Computed values

When tetragonal Pd₃WTi₄ in #123 is calculated with PET-MAD-S 1.6 (machine-learned potential), the E_form is -0.42 eV/atom.
When orthorhombic NbTi₂Ge₂Si₄ in #21 is calculated with revTPSS, the E_form is -0.66 eV/atom.
We ran BLYP on monoclinic SnIn₂Se₄ in #12 and found that its E_form is -0.45 eV/atom.
When SrSnSSe in P4/mmm is calculated with DFT-PBEsol, the E_form is -1.27 eV/atom.
When tetragonal Bi₂Mg₂RbCs in #99 is calculated with r2SCAN-L, the E_form is -0.56 eV/atom.
When Cd5HgSe6 in P3m1 is calculated with PBEsol+D3 (remark: doubtful: it includes the strain energy of another functional's geometry), the E_form is -0.46 eV/atom.
We ran PET-MAD-S 1.6 (machine-learned potential) on B5N2As3 in Imm2 and found that its E_form is -0.04 eV/atom.
We ran SOGGA on tetragonal Zn₂ZrMg in #123 and found that its E_form is -0.20 eV/atom.
When monoclinic BaSbAuTe₃ in #11 is calculated with PET-OMAD-S (machine-learned potential), the E_form is -0.60 eV/atom.
We ran MACE-MPA-0 (machine-learned potential) on trigonal V₃Ta₂CN₄ in #156 and found that its E_form is -0.81 eV/atom.
We ran DFT (LDA) on La3Fe6Si2Ge in C2/m (remark: doubtful: it includes the strain energy of another functional's geometry) and found that its E_form is -0.24 eV/atom.
When cubic AlRuSc₂ in #225 is calculated with WC, the E_form is -0.52 eV/atom.
When orthorhombic Nb₂TaAs₅ in #36 is calculated with DFT (LDA) (remark: doubtful: it includes the strain energy of another functional's geometry), the E_form is -0.21 eV/atom.
We ran PET-MAD-S 1.6 (machine-learned potential) on rhombohedral Ru₃Ti₂P₂ in #160 and found that its E_form is -0.79 eV/atom.
When tetragonal In₃Mg in #139 is calculated with DFT-HSE06, the E_form is -0.06 eV/atom.
We ran DFT-PBEsol on tetragonal ZnCdMg₂Se₄ in #115 and found that its E_form is -0.90 eV/atom.